Pt3Ni, (100) film, about 8 Å thick, with W for the outermost Ni / PBEsol+DMFT / maximum long-time d-shell magnetic moment in the paramagnetic phase: 0.320 μB / max. instantaneous d moment: 1.046 μB / quasiparticle mass enhancement 1/Z: 1.227
MnRh$_{2}$Ga$_{4}$ (P4/mmm) / PBEsol+DMFT / maximum long-time d-shell magnetic moment in the paramagnetic phase: 2.309 μB / max. instantaneous d moment: 2.847 μB
ordered VNi$_{4}$Al$_{0.5}$Ga$_{0.5}$ (P$\bar{1}$) / PBEsol+DMFT / maximum long-time d-shell magnetic moment in the paramagnetic phase: 0.312 μB / max. instantaneous d moment: 1.913 μB / quasiparticle mass enhancement 1/Z: 1.427
Ag2MnSnS4 (I-4) / PBEsol+DMFT / maximum long-time d-shell magnetic moment in the paramagnetic phase: 4.753 μB / max. instantaneous d moment: 4.779 μB
rhombohedral BiFeO$_{3}$, Fe-site Si, 1/6 substitution / PBEsol+DMFT / maximum long-time d-shell magnetic moment in the paramagnetic phase: 4.753 μB / max. instantaneous d moment: 4.776 μB
Mg2Rh5NiB2 (P4/mbm) / PBEsol+DMFT / maximum long-time d-shell magnetic moment in the paramagnetic phase: 0.730 μB / max. instantaneous d moment: 1.171 μB
Hf$_{2}$MoFe$_{3}$ (R$\bar{3}$m) / PBEsol+DMFT (remark: not the ground state) / maximum long-time d-shell magnetic moment in the paramagnetic phase: 0.446 μB / max. instantaneous d moment: 1.838 μB
ScHfCoZn (P4mm) / PBEsol+DMFT / maximum long-time d-shell magnetic moment in the paramagnetic phase: 0.417 μB / max. instantaneous d moment: 1.474 μB / quasiparticle mass enhancement 1/Z: 1.350
MnCaCl4 (P2/m) / PBEsol+DMFT / maximum long-time d-shell magnetic moment in the paramagnetic phase: 4.877 μB / max. instantaneous d moment: 4.889 μB
B20 PtAl (P213), Mn substituting for Pt, 3.12% Mn / PBEsol+DMFT / maximum long-time d-shell magnetic moment in the paramagnetic phase: 3.650 μB / max. instantaneous d moment: 3.788 μB
Mn$_{2}$ZnO$_{6}$ (P$\bar{3}$1m), (10$\bar{1}$1) surface, slab thickness = 11.9 Å / PBEsol+DMFT / maximum long-time d-shell magnetic moment in the paramagnetic phase: 2.604 μB / max. instantaneous d moment: 2.912 μB
pyrite-type FeTe$_{2}$ (Pa$\bar{3}$), (001) surface, slab thickness = 9.3 Å / PBEsol+DMFT / maximum long-time d-shell magnetic moment in the paramagnetic phase: 1.454 μB / max. instantaneous d moment: 2.056 μB